Relaxed structures from a DFT study of C on an outer site of N in free-standing monolayer MoSi2N4

They can include metastable forms and reference structures, such as a clean host or a free molecule. Learned potentials proposed many of the starting structures, and made any amorphous part.

A slab (CMo36N143Si72, charge -1), relaxed in HSE06:
252
Lattice="17.2989 0 0 -8.6494 14.9813 0 0 0 23" pbc="T T F"
N 4.322 0.833 7.95
N 7.206 0.832 7.939
N 10.091 0.832 7.936
N 12.976 0.832 7.939
N 15.86 0.833 7.95
N 2.882 3.327 7.95
N 5.764 3.328 7.939
N 8.649 3.328 7.933
N 11.533 3.328 7.933
N 14.418 3.328 7.939
N -1.44 5.825 7.939
N 1.441 5.823 7.945
N 4.323 5.825 7.939
N 7.207 5.826 7.933
N 10.091 5.826 7.931
N 12.975 5.826 7.933
N -2.882 8.323 7.935
N 0 8.322 7.94
N 2.883 8.322 7.94
N 5.765 8.323 7.935
N 8.649 8.324 7.933
N 11.533 8.324 7.933
N -4.326 10.822 7.939
N -1.443 10.821 7.94
N 1.441 10.82 7.94
N 4.325 10.821 7.94
N 7.208 10.822 7.939
N 10.091 10.822 7.939
N -5.768 13.319 7.95
N -2.886 13.319 7.945
N -0.001 13.317 7.94
N 2.884 13.317 7.94
N 5.769 13.319 7.945
N 8.651 13.32 7.95
N 1.442 0.833 7.955
N 0.001 3.326 7.95
Si 5.764 1.664 8.449
Si 8.648 1.664 8.44
Si 11.533 1.664 8.44
Si 14.418 1.664 8.448
Si -1.44 4.16 8.449
Si 4.323 4.16 8.449
Si 7.206 4.161 8.438
Si 10.091 4.161 8.436
Si 12.975 4.161 8.438
Si -2.882 6.658 8.44
Si 0 6.656 8.446
Si 2.882 6.657 8.446
Si 5.765 6.658 8.439
Si 8.649 6.659 8.435
Si 11.533 6.659 8.435
Si -4.325 9.157 8.439
Si -1.442 9.155 8.443
Si 1.441 9.155 8.444
Si 4.324 9.155 8.443
Si 7.208 9.157 8.439
Si 10.091 9.157 8.438
Si -5.767 11.655 8.448
Si -2.885 11.654 8.446
Si -0.001 11.653 8.444
Si 2.884 11.653 8.444
Si 5.768 11.654 8.446
Si 8.65 11.655 8.448
Si -1.444 14.15 8.446
Si 1.441 14.149 8.443
Si 4.327 14.15 8.446
Si 0.002 1.664 8.464
Si 2.881 1.664 8.464
Si 1.441 4.159 8.458
Si -7.208 14.151 8.463
Si -4.328 14.151 8.457
Si 7.21 14.151 8.457
N 0.003 1.663 10.194
N 2.88 1.663 10.194
N 5.765 1.663 10.178
N 8.649 1.663 10.17
N 11.532 1.663 10.17
N 14.417 1.663 10.178
N -1.44 4.161 10.178
N 1.441 4.158 10.188
N 4.323 4.161 10.178
N 7.208 4.162 10.169
N 10.091 4.161 10.167
N 12.974 4.161 10.169
N -2.882 6.659 10.17
N 0.001 6.657 10.177
N 2.882 6.657 10.177
N 5.765 6.659 10.17
N 8.649 6.659 10.166
N 11.533 6.659 10.166
N -4.323 9.156 10.17
N -1.441 9.156 10.174
N 1.441 9.155 10.176
N 4.324 9.156 10.174
N 7.206 9.156 10.17
N 10.091 9.155 10.168
N -5.766 11.654 10.178
N -2.884 11.654 10.177
N 0 11.652 10.176
N 2.883 11.652 10.176
N 5.767 11.654 10.177
N 8.649 11.654 10.178
N -1.443 14.149 10.177
N 1.441 14.148 10.174
N 4.326 14.149 10.177
N -7.208 14.153 10.194
N -4.329 14.151 10.188
N 7.211 14.151 10.187
Mo 0.003 0.002 11.432
Mo 2.88 0.002 11.432
Mo 5.766 0 11.413
Mo 8.649 0 11.405
Mo 11.532 0 11.405
Mo 14.416 0.001 11.413
Mo -1.441 2.496 11.415
Mo 1.442 2.494 11.432
Mo 4.324 2.497 11.415
Mo 7.209 2.498 11.402
Mo 10.091 2.497 11.4
Mo 12.973 2.498 11.402
Mo -2.884 4.994 11.402
Mo 0 4.993 11.413
Mo 2.883 4.993 11.413
Mo 5.767 4.994 11.402
Mo 8.65 4.994 11.398
Mo 11.532 4.994 11.398
Mo -4.325 7.491 11.399
Mo -1.442 7.491 11.405
Mo 1.441 7.491 11.408
Mo 4.325 7.491 11.405
Mo 7.208 7.491 11.399
Mo 10.091 7.49 11.398
Mo -5.766 9.986 11.402
Mo -2.883 9.988 11.405
Mo 0 9.988 11.407
Mo 2.883 9.988 11.406
Mo 5.766 9.988 11.405
Mo 8.649 9.986 11.401
Mo -7.208 12.485 11.414
Mo -4.326 12.485 11.412
Mo -1.442 12.485 11.408
Mo 1.441 12.485 11.407
Mo 4.325 12.485 11.408
Mo 7.208 12.485 11.412
N 5.776 1.669 12.637
N 8.652 1.667 12.633
N 11.53 1.667 12.633
N 14.406 1.669 12.637
N -1.45 4.167 12.637
N 1.442 4.166 12.65
N 4.333 4.168 12.637
N 7.212 4.164 12.631
N 10.091 4.163 12.629
N 12.97 4.164 12.631
N -2.886 6.66 12.632
N -0.001 6.661 12.639
N 2.884 6.661 12.639
N 5.769 6.66 12.632
N 8.65 6.658 12.629
N 11.531 6.658 12.629
N -4.325 9.152 12.632
N -1.442 9.155 12.637
N 1.441 9.156 12.638
N 4.325 9.155 12.636
N 7.208 9.152 12.632
N 10.091 9.151 12.63
N -5.765 11.642 12.636
N -2.882 11.65 12.639
N 8.648 11.642 12.636
N 0 11.652 12.638
N 2.882 11.652 12.638
N 5.765 11.65 12.639
N -4.321 14.147 12.65
N -1.439 14.149 12.64
N 1.441 14.15 12.637
N 4.322 14.149 12.64
N 7.204 14.147 12.649
N -0.012 1.671 12.663
N 2.895 1.672 12.663
N -7.208 14.136 12.663
Si 0.019 1.654 14.444
Si 2.865 1.654 14.444
Si 5.772 1.664 14.373
Si 8.652 1.665 14.366
Si 11.53 1.665 14.366
Si 14.41 1.664 14.373
Si -1.444 4.166 14.373
Si 1.442 4.153 14.392
Si 4.327 4.167 14.373
Si 7.209 4.162 14.365
Si 10.091 4.162 14.362
Si 12.973 4.162 14.365
Si -2.885 6.66 14.366
Si 0 6.657 14.375
Si 2.883 6.657 14.375
Si 5.768 6.66 14.366
Si 8.65 6.658 14.362
Si 11.532 6.658 14.362
Si -4.324 9.153 14.366
Si -1.441 9.155 14.371
Si 1.441 9.155 14.372
Si 4.324 9.156 14.37
Si 7.207 9.153 14.366
Si 10.091 9.154 14.364
Si -5.763 11.647 14.372
Si 8.646 11.648 14.372
Si -2.884 11.653 14.375
Si 0 11.652 14.372
Si 2.883 11.653 14.372
Si 5.767 11.653 14.374
Si -1.443 14.15 14.375
Si 1.441 14.149 14.371
Si 4.326 14.15 14.375
Si -7.207 14.17 14.444
Si -4.332 14.153 14.392
Si 7.214 14.153 14.391
N 4.362 0.833 14.879
N 7.22 0.833 14.87
N 10.091 0.833 14.869
N 12.962 0.834 14.87
N 15.819 0.833 14.879
N 5.776 3.334 14.867
N 8.652 3.331 14.865
N 11.53 3.331 14.865
N 14.406 3.334 14.867
N -0.019 3.361 14.878
N 2.903 3.362 14.879
N -1.449 5.836 14.87
N 1.442 5.834 14.876
N 4.332 5.836 14.87
N 7.211 5.828 14.865
N 10.091 5.826 14.863
N 12.971 5.828 14.865
N -2.884 8.323 14.868
N 0 8.325 14.872
N 2.883 8.325 14.872
N 5.766 8.323 14.868
N 8.649 8.319 14.864
N 11.533 8.319 14.864
N -4.32 10.809 14.87
N -1.44 10.818 14.872
N 1.441 10.82 14.873
N 4.323 10.819 14.872
N 7.203 10.809 14.869
N 10.091 10.809 14.866
N -5.748 13.283 14.878
N -2.876 13.313 14.876
N 0.002 13.316 14.873
N 2.881 13.316 14.873
N 5.759 13.313 14.876
N 8.631 13.285 14.878
C 1.443 0.832 15.069

A slab (CMo36N143Si72, charge -2, net moment 1 μB), relaxed in r2SCAN+rVV10:
252
Lattice="17.3378 0 0 -8.6689 15.015 0 0 0 23" pbc="T T F"
N 1.445 0.834 7.942
N 4.331 0.835 7.936
N 7.222 0.834 7.925
N 10.114 0.834 7.921
N 13.005 0.834 7.925
N 15.896 0.835 7.936
N 0.001 3.334 7.936
N 2.888 3.334 7.936
N 5.777 3.336 7.925
N 8.668 3.336 7.918
N 11.559 3.336 7.918
N 14.45 3.336 7.925
N -1.444 5.838 7.925
N 1.445 5.836 7.931
N 4.333 5.838 7.925
N 7.223 5.839 7.919
N 10.114 5.839 7.916
N 13.004 5.839 7.919
N -2.889 8.342 7.921
N 0 8.341 7.926
N 2.889 8.341 7.925
N 5.778 8.342 7.921
N 8.668 8.343 7.918
N 11.559 8.343 7.918
N -4.335 10.846 7.925
N -1.446 10.845 7.926
N 1.445 10.844 7.926
N 4.335 10.845 7.925
N 7.225 10.846 7.925
N 10.114 10.847 7.925
N -5.781 13.35 7.936
N -2.893 13.349 7.931
N -0.001 13.347 7.926
N 2.891 13.347 7.926
N 5.782 13.349 7.931
N 8.67 13.35 7.936
Si 5.777 1.668 8.441
Si 8.668 1.668 8.432
Si 11.559 1.668 8.432
Si 14.45 1.668 8.441
Si -1.443 4.169 8.441
Si 4.333 4.169 8.441
Si 7.223 4.17 8.431
Si 10.114 4.171 8.428
Si 13.004 4.17 8.431
Si -2.889 6.673 8.432
Si 0 6.672 8.439
Si 2.889 6.672 8.439
Si 5.778 6.673 8.432
Si 8.668 6.674 8.428
Si 11.559 6.674 8.428
Si -4.334 9.177 8.432
Si -1.445 9.176 8.435
Si 1.445 9.175 8.437
Si 4.334 9.176 8.435
Si 7.224 9.177 8.432
Si 10.114 9.177 8.431
Si -5.78 11.681 8.441
Si -2.891 11.68 8.438
Si -0.001 11.679 8.437
Si 2.89 11.679 8.437
Si 5.781 11.68 8.439
Si 8.669 11.681 8.441
Si -4.337 14.183 8.45
Si -1.447 14.182 8.439
Si 1.445 14.181 8.435
Si 4.336 14.182 8.439
Si 7.227 14.183 8.45
Si 0.001 1.668 8.456
Si 2.888 1.668 8.456
Si 1.445 4.168 8.45
Si -7.224 14.183 8.456
N 0.004 1.668 10.183
N 2.885 1.667 10.183
N 5.778 1.666 10.167
N 8.67 1.669 10.159
N 11.557 1.668 10.159
N 14.451 1.666 10.167
N -1.444 4.17 10.167
N 1.445 4.165 10.177
N 4.333 4.171 10.167
N 7.222 4.171 10.157
N 10.114 4.169 10.155
N 13.004 4.172 10.157
N -2.888 6.673 10.159
N 0.002 6.673 10.166
N 2.887 6.672 10.166
N 5.779 6.673 10.159
N 8.669 6.675 10.155
N 11.557 6.674 10.155
N -4.333 9.178 10.159
N -1.446 9.177 10.162
N 1.445 9.174 10.164
N 4.335 9.178 10.162
N 7.221 9.177 10.159
N 10.114 9.175 10.157
N -5.781 11.681 10.167
N -2.89 11.679 10.166
N 0.001 11.68 10.164
N 2.888 11.679 10.164
N 5.78 11.679 10.166
N 8.669 11.682 10.167
N -7.224 14.184 10.183
N -4.338 14.185 10.176
N -1.448 14.181 10.166
N 1.445 14.179 10.162
N 4.337 14.182 10.166
N 7.227 14.184 10.176
Mo 0.003 0.002 11.434
Mo 2.886 0.002 11.434
Mo 5.778 0.001 11.413
Mo 8.669 0.001 11.406
Mo 11.558 0.001 11.406
Mo 14.449 0.001 11.413
Mo -1.443 2.502 11.416
Mo 1.445 2.499 11.434
Mo 4.333 2.502 11.416
Mo 7.225 2.503 11.403
Mo 10.114 2.503 11.4
Mo 13.002 2.503 11.403
Mo -2.891 5.005 11.403
Mo 0 5.004 11.413
Mo 2.89 5.004 11.413
Mo 5.78 5.006 11.403
Mo 8.669 5.006 11.398
Mo 11.558 5.006 11.398
Mo -4.335 7.508 11.4
Mo -1.445 7.507 11.406
Mo 1.445 7.507 11.409
Mo 4.334 7.508 11.406
Mo 7.224 7.508 11.4
Mo 10.114 7.507 11.398
Mo -5.78 10.009 11.403
Mo -2.89 10.01 11.406
Mo 0 10.01 11.407
Mo 2.89 10.01 11.407
Mo 5.779 10.01 11.406
Mo 8.669 10.009 11.403
Mo -7.224 12.515 11.416
Mo -4.335 12.514 11.413
Mo -1.446 12.513 11.409
Mo 1.445 12.513 11.407
Mo 4.335 12.513 11.409
Mo 7.225 12.514 11.413
N 5.789 1.671 12.65
N 8.672 1.672 12.645
N 11.554 1.671 12.645
N 14.44 1.671 12.65
N -1.455 4.177 12.65
N 4.343 4.178 12.65
N 7.226 4.173 12.643
N 10.114 4.171 12.642
N 13 4.174 12.643
N -2.892 6.673 12.645
N 5.783 6.673 12.645
N 8.671 6.674 12.641
N 11.556 6.673 12.641
N -4.334 9.174 12.645
N -1.447 9.176 12.649
N 4.336 9.177 12.649
N 7.223 9.173 12.645
N 10.114 9.17 12.643
N -5.78 11.669 12.649
N 8.669 11.67 12.649
N 1.445 14.18 12.649
N -0.01 1.676 12.678
N 2.899 1.675 12.678
N 1.445 4.174 12.662
N -0.001 6.677 12.652
N 2.889 6.676 12.652
N 1.445 9.175 12.651
N -2.888 11.675 12.652
N 0.001 11.68 12.651
N 2.887 11.679 12.651
N 5.779 11.675 12.652
N -7.224 14.167 12.678
N -4.33 14.18 12.663
N -1.444 14.181 12.652
N 4.333 14.182 12.652
N 7.219 14.179 12.663
Si 5.785 1.668 14.382
Si 8.671 1.669 14.375
Si 11.556 1.669 14.375
Si 14.442 1.668 14.382
Si -1.448 4.176 14.382
Si 1.445 4.164 14.4
Si 4.337 4.176 14.382
Si 7.225 4.172 14.373
Si 10.114 4.172 14.371
Si 13.002 4.172 14.373
Si -2.891 6.676 14.375
Si 0 6.673 14.383
Si 2.889 6.673 14.383
Si 5.781 6.676 14.375
Si 8.669 6.673 14.371
Si 11.558 6.673 14.371
Si -4.334 9.174 14.375
Si -1.445 9.176 14.379
Si 1.445 9.176 14.381
Si 4.334 9.176 14.379
Si 7.223 9.174 14.375
Si 10.114 9.174 14.373
Si -5.776 11.674 14.381
Si -2.89 11.679 14.383
Si 0 11.679 14.381
Si 2.889 11.679 14.381
Si 5.78 11.679 14.383
Si 8.665 11.674 14.381
Si -4.341 14.185 14.401
Si -1.446 14.181 14.383
Si 1.445 14.181 14.379
Si 4.335 14.181 14.383
Si 7.23 14.185 14.401
Si 0.018 1.658 14.454
Si 2.871 1.658 14.454
Si -7.224 14.202 14.454
N 4.372 0.835 14.894
N 7.236 0.836 14.885
N 10.113 0.835 14.884
N 12.991 0.836 14.885
N 15.855 0.835 14.894
N 5.788 3.342 14.882
N 8.672 3.339 14.88
N 11.555 3.339 14.88
N 14.439 3.342 14.882
N -0.019 3.37 14.894
N 2.909 3.37 14.894
N -1.452 5.85 14.885
N 1.445 5.848 14.891
N 4.341 5.85 14.885
N 7.227 5.841 14.88
N 10.114 5.839 14.879
N 13 5.841 14.88
N -2.89 8.342 14.884
N -0.001 8.344 14.888
N 2.89 8.344 14.888
N 5.779 8.342 14.884
N 8.669 8.338 14.88
N 11.559 8.339 14.88
N -4.329 10.833 14.885
N -1.443 10.843 14.888
N 1.445 10.844 14.888
N 4.332 10.843 14.888
N 7.219 10.833 14.885
N 10.114 10.834 14.882
N -5.761 13.314 14.894
N -2.882 13.343 14.891
N 0.002 13.346 14.888
N 2.887 13.346 14.888
N 5.772 13.343 14.891
N 8.65 13.314 14.894
C 1.445 0.834 15.084

A slab (CMo36N143Si72, net moment 1 μB), relaxed in rev-vdW-DF2:
252
Lattice="17.4158 0 0 -8.7079 15.0825 0 0 0 23" pbc="T T F"
N 1.451 0.838 7.946
N 4.351 0.838 7.942
N 7.255 0.838 7.933
N 10.159 0.837 7.929
N 13.064 0.838 7.933
N 15.967 0.838 7.942
N 0.001 3.349 7.942
N 2.901 3.349 7.942
N 5.803 3.35 7.933
N 8.707 3.351 7.926
N 11.611 3.351 7.926
N 14.515 3.35 7.933
N -1.45 5.864 7.933
N 1.451 5.862 7.938
N 4.353 5.864 7.933
N 7.256 5.865 7.926
N 10.159 5.865 7.924
N 13.063 5.865 7.926
N -2.902 8.38 7.929
N 0 8.378 7.933
N 2.902 8.378 7.933
N 5.805 8.38 7.929
N 8.708 8.38 7.926
N 11.611 8.38 7.926
N -4.355 10.895 7.933
N -1.452 10.894 7.933
N 1.451 10.893 7.933
N 4.355 10.894 7.933
N 7.257 10.895 7.933
N 10.159 10.895 7.933
N -5.807 13.409 7.942
N -2.905 13.408 7.938
N -0.001 13.407 7.933
N 2.904 13.407 7.933
N 5.808 13.408 7.938
N 8.709 13.409 7.942
Si 0.001 1.675 8.449
Si 2.901 1.675 8.449
Si 5.803 1.675 8.437
Si 8.707 1.675 8.429
Si 11.611 1.675 8.429
Si 14.515 1.675 8.437
Si -1.45 4.188 8.437
Si 1.451 4.187 8.445
Si 4.352 4.188 8.437
Si 7.256 4.189 8.427
Si 10.159 4.189 8.425
Si 13.063 4.189 8.428
Si -2.902 6.703 8.429
Si 0 6.702 8.435
Si 2.902 6.702 8.435
Si 5.804 6.703 8.429
Si 8.707 6.704 8.425
Si 11.611 6.704 8.425
Si -4.354 9.218 8.429
Si -1.451 9.217 8.432
Si 1.451 9.217 8.433
Si 4.354 9.217 8.432
Si 7.257 9.218 8.429
Si 10.159 9.218 8.428
Si -5.806 11.733 8.437
Si -2.904 11.732 8.435
Si -0.001 11.731 8.433
Si 2.903 11.731 8.433
Si 5.806 11.732 8.435
Si 8.708 11.733 8.437
Si -7.257 14.246 8.449
Si -4.356 14.246 8.445
Si -1.453 14.245 8.435
Si 1.451 14.244 8.432
Si 4.355 14.245 8.435
Si 7.259 14.246 8.445
N 0.002 1.674 10.192
N 2.9 1.675 10.192
N 5.803 1.675 10.181
N 8.708 1.674 10.172
N 11.61 1.674 10.172
N 14.515 1.675 10.181
N -1.45 4.188 10.181
N 1.451 4.187 10.189
N 4.352 4.188 10.181
N 7.257 4.19 10.171
N 10.159 4.189 10.169
N 13.062 4.19 10.171
N -2.901 6.704 10.172
N 0.001 6.703 10.179
N 2.901 6.703 10.179
N 5.804 6.704 10.172
N 8.708 6.704 10.169
N 11.611 6.704 10.169
N -4.352 9.218 10.172
N -1.45 9.218 10.176
N 1.451 9.217 10.177
N 4.353 9.218 10.176
N 7.255 9.218 10.172
N 10.159 9.217 10.171
N -5.806 11.733 10.181
N -2.903 11.732 10.179
N 0 11.731 10.177
N 2.902 11.731 10.177
N 5.805 11.732 10.179
N 8.708 11.733 10.181
N -7.257 14.247 10.192
N -4.356 14.246 10.189
N -1.453 14.244 10.179
N 1.451 14.244 10.176
N 4.355 14.244 10.179
N 7.258 14.246 10.189
Mo 0.004 0.002 11.442
Mo 2.899 0.002 11.442
Mo 5.805 -0.001 11.426
Mo 8.709 0 11.419
Mo 11.61 0 11.419
Mo 14.513 -0.001 11.426
Mo -1.451 2.514 11.429
Mo 1.451 2.509 11.442
Mo 4.354 2.514 11.429
Mo 7.258 2.514 11.416
Mo 10.159 2.513 11.414
Mo 13.061 2.514 11.416
Mo -2.904 5.028 11.416
Mo 0.001 5.028 11.426
Mo 2.901 5.028 11.426
Mo 5.806 5.028 11.416
Mo 8.709 5.028 11.412
Mo 11.61 5.028 11.412
Mo -4.354 7.541 11.414
Mo -1.452 7.542 11.419
Mo 1.451 7.541 11.422
Mo 4.354 7.542 11.419
Mo 7.256 7.541 11.414
Mo 10.159 7.541 11.412
Mo -5.805 10.054 11.416
Mo -2.902 10.054 11.419
Mo 0.001 10.056 11.421
Mo 2.902 10.055 11.421
Mo 5.805 10.054 11.419
Mo 8.708 10.054 11.416
Mo -7.257 12.569 11.429
Mo -4.353 12.569 11.426
Mo -1.451 12.569 11.422
Mo 1.451 12.568 11.42
Mo 4.354 12.569 11.422
Mo 7.255 12.569 11.426
N -0.004 1.678 12.686
N 2.907 1.678 12.686
N 5.814 1.68 12.662
N 8.71 1.678 12.659
N 11.608 1.678 12.659
N 14.504 1.68 12.662
N -1.459 4.196 12.662
N 1.451 4.194 12.675
N 4.362 4.196 12.662
N 7.26 4.192 12.657
N 10.159 4.191 12.656
N 13.058 4.192 12.657
N -2.905 6.705 12.659
N -0.001 6.706 12.666
N 2.904 6.706 12.666
N 5.808 6.705 12.659
N 8.709 6.703 12.656
N 11.61 6.703 12.656
N -4.354 9.214 12.659
N -1.452 9.217 12.663
N 1.451 9.218 12.665
N 4.354 9.217 12.663
N 7.257 9.214 12.659
N 10.159 9.213 12.657
N -5.804 11.721 12.662
N -2.901 11.729 12.666
N 0.001 11.73 12.665
N 2.902 11.73 12.665
N 5.803 11.729 12.666
N 8.707 11.721 12.662
N -7.257 14.24 12.686
N -4.35 14.243 12.675
N -1.449 14.244 12.666
N 1.451 14.245 12.663
N 4.351 14.244 12.666
N 7.253 14.243 12.675
Si 5.814 1.676 14.41
Si 8.711 1.676 14.404
Si 11.607 1.676 14.404
Si 14.505 1.676 14.41
Si -1.456 4.197 14.41
Si 1.451 4.183 14.428
Si 4.358 4.197 14.411
Si 7.259 4.191 14.403
Si 10.159 4.19 14.401
Si 13.06 4.191 14.403
Si -2.905 6.706 14.405
Si 0 6.703 14.413
Si 2.903 6.703 14.413
Si 5.807 6.706 14.404
Si 8.709 6.703 14.401
Si 11.61 6.703 14.401
Si -4.353 9.214 14.405
Si -1.451 9.217 14.409
Si 1.451 9.217 14.411
Si 4.354 9.217 14.409
Si 7.256 9.214 14.405
Si 10.159 9.214 14.403
Si -5.801 11.723 14.411
Si -2.903 11.731 14.413
Si 0 11.731 14.411
Si 2.903 11.731 14.411
Si 5.805 11.731 14.413
Si 8.704 11.723 14.41
Si -4.359 14.248 14.428
Si -1.451 14.245 14.413
Si 1.451 14.244 14.409
Si 4.354 14.245 14.413
Si 7.262 14.248 14.428
Si 0.007 1.671 14.477
Si 2.895 1.671 14.477
Si -7.257 14.253 14.477
N 4.392 0.839 14.913
N 7.269 0.839 14.905
N 10.159 0.838 14.904
N 13.05 0.839 14.905
N 15.927 0.839 14.913
N -0.02 3.384 14.913
N 2.923 3.384 14.913
N 5.814 3.357 14.902
N 8.711 3.353 14.901
N 11.608 3.353 14.901
N 14.504 3.357 14.902
N -1.458 5.875 14.905
N 1.451 5.872 14.91
N 4.361 5.875 14.905
N 7.259 5.867 14.901
N 10.159 5.865 14.899
N 13.059 5.867 14.901
N -2.903 8.379 14.904
N 0 8.381 14.908
N 2.903 8.381 14.908
N 5.806 8.379 14.904
N 8.708 8.376 14.901
N 11.611 8.376 14.901
N -4.349 10.882 14.905
N -1.45 10.892 14.908
N 1.451 10.893 14.909
N 4.352 10.892 14.908
N 7.251 10.882 14.905
N 10.159 10.883 14.902
N -5.788 13.373 14.913
N -2.897 13.403 14.91
N 0.002 13.406 14.908
N 2.901 13.406 14.908
N 5.799 13.403 14.91
N 8.69 13.373 14.913
C 1.451 0.838 15.076
